DFT results

Crystal  Case  Functional  Remark  Result
amorphous In-Ga-Zn-O (In:Ga:Zn = 1:1:4)  O atom (bonded to 1 Ga and 3 Zn; 2.87 Å from the defect) at an O vacancy holding two H (charge +2; as one H on metal and a hydroxyl; the missing O was bonded to 2 Ga and 1 Zn; nearest metals Ga at 1.8 Å, Zn at 1.9 Å, Ga at 2.0 Å, Ga at 3.2 Å and Ga at 3.4 Å)  LAK on r2SCAN geometries  such values missed their lab check; a learned potential made the glass  quadrupole coupling C_Q of ¹⁷O -3.08 MHz
amorphous InGaZnO4 of low density (5.53 g/cm³)  O atom (bonded to 1 In, 1 Ga and 2 Zn; 3.21 Å from the defect) at an O vacancy holding one H (charge +1; as H on metal; the missing O was bonded to 2 In and 1 Ga; nearest metals In at 2.0 Å, In at 2.2 Å, Ga at 2.9 Å, Ga at 3.1 Å and Zn at 3.2 Å)  HSE06 on r2SCAN geometries  such values missed their lab check; a learned potential made the glass  quadrupole coupling C_Q of ¹⁷O -2.70 MHz
amorphous In-Ga-Zn oxide (In:Ga:Zn = 4:2:3)  O atom (bonded to 2 In and 1 Zn; to 3 In and 1 Zn without the defect; 2.52 Å from the defect) at an O vacancy holding two H (charge +2; as one H on metal and a hydroxyl; the missing O was bonded to 1 In, 1 Ga and 2 Zn; nearest metals Ga at 1.8 Å, Zn at 2.1 Å, In at 2.5 Å, Zn at 2.9 Å and Zn at 3.5 Å)  LAK on r2SCAN geometries  such values missed their lab check; a learned potential made the glass  quadrupole coupling C_Q of ¹⁷O 4.57 MHz
amorphous In-Zn-O with In:Zn = 1:1  O atom (bonded to 1 In and 3 Zn; 3.68 Å from the defect) at interstitial H (charge +1; as a hydroxyl; nearest metals In at 2.3 Å, Zn at 2.5 Å, In at 2.6 Å, In at 2.6 Å and In at 2.9 Å)  LAK on r2SCAN geometries  such values missed their lab check; a learned potential made the glass  quadrupole coupling C_Q of ¹⁷O 1.41 MHz
amorphous In-Ga-Zn-O (In:Ga:Zn = 2:2:1)  O atom (bonded to 2 Ga and 2 Zn at 1.92 to 2.19 Å), defect-free, melt-quenched sample 4  HSE06 on r2SCAN geometries  such values missed their lab check; a learned potential made the glass  quadrupole coupling C_Q of ¹⁷O -3.03 MHz
amorphous Ga-Zn-O with Ga:Zn = 2:1  O atom (bonded to 2 Ga and 1 Zn; 3.10 Å from the defect) at interstitial H (charge +1; as a hydroxyl; nearest metals Ga at 2.4 Å, Zn at 2.5 Å, Ga at 2.7 Å, Ga at 2.8 Å and Zn at 2.8 Å)  HSE06 on r2SCAN geometries  such values missed their lab check; a learned potential made the glass  quadrupole coupling C_Q of ¹⁷O 5.59 MHz
amorphous In-Ga-Zn-O (In:Ga:Zn = 1:3:6)  O atom (bonded to 2 Ga and 1 Zn at 1.81 to 2.03 Å), defect-free, melt-quenched sample 4  r2SCAN meta-GGA  such values missed their lab check; a learned potential made the glass  quadrupole coupling C_Q of ¹⁷O 5.75 MHz; field-gradient asymmetry η 0.78
amorphous In-Ga-Zn-O (In:Ga:Zn = 2:1:1)  O atom (bonded to 2 In and 2 Zn at 1.96 to 2.22 Å), defect-free, melt-quenched sample 3  LAK on r2SCAN geometries  such values missed their lab check; a learned potential made the glass  quadrupole coupling C_Q of ¹⁷O 2.15 MHz
amorphous In-Ga-Zn-O (In:Ga:Zn = 4:1:1)  O atom (bonded to 3 In and 1 Zn at 2.00 to 2.29 Å), defect-free, melt-quenched sample 1  HSE06 on r2SCAN geometries  such values missed their lab check; a learned potential made the glass  quadrupole coupling C_Q of ¹⁷O -2.29 MHz
amorphous In-Ga-Zn-O (In:Ga:Zn = 5:1:6)  O atom (bonded to 2 In and 2 Zn at 1.95 to 2.42 Å), defect-free, melt-quenched sample 3  HSE06 on r2SCAN geometries  such values missed their lab check; a learned potential made the glass  quadrupole coupling C_Q of ¹⁷O 2.87 MHz
amorphous Ga-Zn oxide (Ga:Zn = 1:2)  O atom (bonded to 4 Zn; 3.53 Å from the defect) at an O vacancy (charge 0; the missing O was bonded to 1 Ga and 2 Zn; nearest metals Ga at 1.5 Å, Zn at 1.6 Å, Zn at 2.0 Å, Ga at 3.1 Å and Zn at 3.6 Å)  LAK on r2SCAN geometries  such values missed their lab check; a learned potential made the glass  quadrupole coupling C_Q of ¹⁷O 4.31 MHz
amorphous In-Ga-Zn-O (In:Ga:Zn = 3:1:1)  O atom (bonded to 3 In at 2.05 to 2.21 Å), defect-free, melt-quenched sample 1  r2SCAN with semicore states  such values missed their lab check; a learned potential made the glass  quadrupole coupling C_Q of ¹⁷O 3.83 MHz
amorphous In-Ga oxide (In:Ga = 1:5)  O atom (bonded to 1 In and 2 Ga; to 2 In and 2 Ga without the defect; 2.67 Å from the defect) at interstitial H (charge -1; as a hydroxyl; nearest metals Ga at 2.3 Å, Ga at 2.4 Å, In at 2.6 Å, Ga at 2.8 Å and Ga at 3.0 Å)  LAK on r2SCAN geometries  such values missed their lab check; a learned potential made the glass; metals trap two of the electrons, and in HSE06 such forms are almost never as stable as charge +1  quadrupole coupling C_Q of ¹⁷O 4.30 MHz
amorphous In-Ga-O with In:Ga = 1:1  O atom (bonded to 1 In and 2 Ga; 2.51 Å from the defect) at an O vacancy (charge +2; the missing O was bonded to 3 In; nearest metals In at 1.9 Å, In at 2.3 Å, In at 2.4 Å, In at 3.1 Å and Ga at 3.2 Å)  LAK on r2SCAN geometries  such values missed their lab check; a learned potential made the glass  quadrupole coupling C_Q of ¹⁷O 3.63 MHz
Ga$_{2}$O$_{3}$ (amorphous)  O atom (bonded to 3 Ga at 1.89 to 1.95 Å), defect-free, melt-quenched sample 2  HSE06 on r2SCAN geometries  such values missed their lab check; a learned potential made the glass  quadrupole coupling C_Q of ¹⁷O 5.74 MHz
amorphous In-Ga-Zn-O (In:Ga:Zn = 3:1:2)  O atom (of a hydroxyl; neighbours Zn at 1.94 Å (which has 4 O), In at 2.13 Å (4 O); H at 1.023 Å; 1.02 Å from the defect) at interstitial H (charge -1; as a hydroxyl; nearest metals Zn at 2.5 Å, Ga at 2.6 Å, Zn at 2.6 Å, Zn at 2.6 Å and In at 2.7 Å)  LAK on r2SCAN geometries  such values missed their lab check; a learned potential made the glass; it may ionize in a larger cell; metals trap two of the electrons, and in HSE06 such forms are almost never as stable as charge +1; includes a lasting rearrangement of the glass  quadrupole coupling C_Q of ¹⁷O 5.31 MHz; field-gradient asymmetry η 0.34
amorphous In-Ga-Zn oxide (In:Ga:Zn = 3:2:1)  O atom (bonded to 1 In and 2 Ga; 2.62 Å from the defect) at an O vacancy holding one H (charge +1; as H on metal; the missing O was bonded to 2 In and 2 Ga; nearest metals In at 2.0 Å, Ga at 2.3 Å, In at 2.3 Å, Ga at 2.4 Å and In at 2.9 Å)  r2SCAN meta-GGA  such values missed their lab check; a learned potential made the glass  quadrupole coupling C_Q of ¹⁷O 3.85 MHz; field-gradient asymmetry η 0.47
amorphous In-Ga-Zn-O (In:Ga:Zn = 5:1:3)  O atom (bonded to 2 In and 1 Zn; to 3 In and 1 Zn without the defect; 2.83 Å from the defect) at an O vacancy (charge 0; the missing O was bonded to 3 In and 1 Zn; nearest metals In at 1.7 Å, In at 1.9 Å, Zn at 2.2 Å, In at 2.7 Å and In at 3.5 Å)  LAK on r2SCAN geometries  such values missed their lab check; a learned potential made the glass  quadrupole coupling C_Q of ¹⁷O -2.56 MHz
amorphous In-Ga-Zn oxide (In:Ga:Zn = 1:1:2)  O atom (bonded to 3 In and 1 Zn; to 2 In and 1 Zn without the defect; 3.18 Å from the defect) at an O vacancy holding one H (charge -1; as H on metal; the missing O was bonded to 1 In, 1 Ga and 2 Zn; nearest metals Zn at 1.9 Å, Zn at 1.9 Å, In at 2.5 Å, Ga at 2.9 Å and In at 3.4 Å)  r2SCAN meta-GGA  such values missed their lab check; a learned potential made the glass; it may ionize in a larger cell; metals trap two of the electrons, and in HSE06 such forms are almost never as stable as charge +1; includes a lasting rearrangement of the glass  quadrupole coupling C_Q of ¹⁷O 1.40 MHz; field-gradient asymmetry η 0.36
amorphous In-Ga-Zn oxide (In:Ga:Zn = 1:3:2)  O atom (bonded to 2 Ga and 1 Zn; 3.51 Å from the defect) at interstitial H (charge -1; as a hydroxyl; nearest metals Ga at 2.4 Å, In at 2.7 Å, In at 2.8 Å, Ga at 3.1 Å and Zn at 3.4 Å)  HSE06 on r2SCAN geometries  such values missed their lab check; a learned potential made the glass; metals trap two of the electrons, and in HSE06 such forms are almost never as stable as charge +1  quadrupole coupling C_Q of ¹⁷O 5.96 MHz
amorphous In-Zn-O with In:Zn = 1:3  O atom (bonded to 4 Zn; 3.04 Å from the defect) at interstitial H (charge -1; as H on metal; nearest metals Zn at 1.6 Å, Zn at 1.7 Å, Zn at 2.6 Å, Zn at 2.6 Å and Zn at 2.8 Å)  r2SCAN meta-GGA  such values missed their lab check; a learned potential made the glass; usually not the lowest form at this charge; includes a lasting rearrangement of the glass  quadrupole coupling C_Q of ¹⁷O -1.90 MHz; field-gradient asymmetry η 0.39
amorphous Ga-Zn oxide (Ga:Zn = 5:1)  O atom (bonded to 3 Ga; 2.56 Å from the defect) at an O vacancy holding two H (charge 0; as two H on metals; the missing O was bonded to 2 Ga and 2 Zn; nearest metals Zn at 1.8 Å, Ga at 2.0 Å, Ga at 2.1 Å, Zn at 2.3 Å and Ga at 3.3 Å)  LAK on r2SCAN geometries  such values missed their lab check; a learned potential made the glass  quadrupole coupling C_Q of ¹⁷O 5.60 MHz
amorphous In-Ga-Zn-O (In:Ga:Zn = 2:1:2)  O atom (bonded to 2 In and 1 Ga; 3.36 Å from the defect) at an O vacancy (charge 0; the missing O was bonded to 1 In, 1 Ga and 1 Zn; nearest metals Ga at 1.6 Å, Zn at 1.6 Å, In at 2.0 Å, In at 3.5 Å and Ga at 3.6 Å)  LAK on r2SCAN geometries  such values missed their lab check; a learned potential made the glass  quadrupole coupling C_Q of ¹⁷O 4.91 MHz
amorphous In-Zn-O with In:Zn = 1:5  O atom (bonded to 4 Zn at 1.93 to 2.18 Å), defect-free, melt-quenched sample 2  HSE06 on r2SCAN geometries  such values missed their lab check; a learned potential made the glass  quadrupole coupling C_Q of ¹⁷O 3.58 MHz